Q: What does PET-MAD (a learned potential) give for S hopping along O-Si⁴⁺-O in amorphous SiO2, model C (around 139: Si-O-Si 165° and 139°)?
A: The defect formation energy relative to the atom in c-Si is 2.54 eV and the energy after the jump minus energy before is 0.126 eV.

Q: What does a tunnelling model on HSE06 with spin–orbit coupling (our DFT code) give for P for Si in plane 2 (site 4, with 3 Ti and 3 Si as neighbours) at a contact of amorphous Ti0.50Si0.50 on Si, sample 17?
A: The common logarithm of the specific contact resistance ρ_c in Ω·cm² is -9.16.

Task: estimate the the mean of r2SCAN and BEEF-vdW result for oxygen on Ru(0001), after 13 L of O2 at 600 K.
Answer: adsorption energy E_ads of the final O adatoms -2.26 eV and average adsorption energy per O atom -2.55 eV

Task: estimate the a tunnelling model on HSE06 with spin–orbit coupling result for the Si/amorphous Ti0.50Si0.50 interface (sample 17) with Sb in place of Si at site 3 of layer 2 (neighboring atoms: 1 Ti and 4 Si).
Answer: common logarithm of the specific contact resistance ρ_c in Ω·cm² -9.15

Task: estimate the r2SCAN (our DFT code, k points: 12) result for oxygen on a monolayer of Re on Ir on Pd(111) at -4.9% strain.
Answer: O chemisorption energy at 1/4 ML -3.29 eV, differential adsorption energy of oxygen on going from 1/4 to 1/2 monolayer -3.20 eV, adsorption energy of oxygen on increasing the coverage from 1/2 to 1 ML -2.93 eV and ω_⊥ of adsorbed O at θ = 1/4 ML 571 1/cm

Q: What does CCSD(T) at the basis limit give for the formation of H3Si–SnHCl–I by insertion of SnHCl into H3Si–I?
A: The binding energy (BE) of the intermediate complex is 40.26 kJ mol⁻¹, the energy of the insertion transition state relative to the free reactants is 44.10 kJ mol⁻¹ and the reaction energy E_rxn is -88.47 kJ mol⁻¹.

Task: estimate the PET-MAD (a learned potential) result for C migration along Si³⁺–O–Si³⁺ at the Si(110)/SiO2 interface under -0.1% strain (model A, across site 22, Si–O–Si angle 145°).
Answer: defect formation energy relative to the atom in c-Si 4.13 eV and migration barrier E_m 0.66 eV

Task: estimate the PET-MAD (a learned potential) result for N hopping along C(for Si⁴⁺)-O-Si⁴⁺ in amorphous SiO2, model A (across 24: Si-O-Si 137°).
Answer: energy after the jump minus energy before 0.698 eV and migration barrier E_m 0.903 eV

Task: estimate the HSE06 with spin–orbit coupling result for C for Si in plane 4 (site 1, with 2 Ge and 2 Si as neighbours) at a contact of amorphous Ti0.62(Si,Ge)0.38 on Si0.5Ge0.5, sample 3.
Answer: energy of segregation from the bulk 0.0517 eV and electron barrier height shift -0.0792 eV

Task: estimate the r2SCAN (VASP, free layers: 2, layers: 4, spin orbit: False) result for oxygen on Lu(0001) at +3% strain.
Answer: O chemisorption energy at 1/4 ML -6.79 eV, differential adsorption energy of oxygen on going from 1/4 to 1/2 monolayer -6.61 eV, adsorption energy of oxygen on increasing the coverage from 1/2 to 1 ML -6.47 eV and ΔWF at 1/4 ML coverage 0.02 eV

Q: What does PET-MAD (a learned potential) give for a Σ5(310) Cu grain boundary with C at interstitial site 1 and S at the loose substitutional site?
A: The segregation energy normalised per defect is -0.382 eV, the grain boundary excess energy is 0.34 J m-2 and the GB excess volume is 1.44 Å.

Q: What does kinetic Monte Carlo on the mean of r2SCAN and BEEF-vdW give for chemisorbed oxygen on W(110) dosed at 600 K with 2 L of O2?
A: The θ_O is 0.15 ML.

Task: estimate the LDA (CP2K, unrelaxed, minimal basis) result for a (10-13) grain boundary in ruthenium doped interstitially with sulfur at position 1.
Answer: specific resistance γ_R 0.3228 fΩ m²

Q: What does PET-MAD (a learned potential) give for a Cu Σ13(134) GB with S substituted for Cu at the open site?
A: The segregation energy normalised per defect is -0.474 eV, the grain boundary excess energy is 0.68 J m-2 and the GB excess volume is 0.741 Å.

Task: estimate the PET-MAD (a learned potential) result for a 3-fold supercell of the Σ11(113) iridium boundary with S solute occupying the compressed lattice site.
Answer: segregation energy normalised per defect -0.253 eV and GB excess volume 0.559 Å

Q: What does r2SCAN (our DFT code, four layers) give for oxygen on a monolayer of Cu on Ru(0001)?
A: The O chemisorption energy at 1/4 ML is -2.17 eV, the differential adsorption energy of oxygen on going from 1/4 to 1/2 monolayer is -1.06 eV, the adsorption energy of oxygen on increasing the coverage from 1/2 to 1 ML is 0.515 eV and the ΔWF at 1/4 ML coverage is 0.78 eV.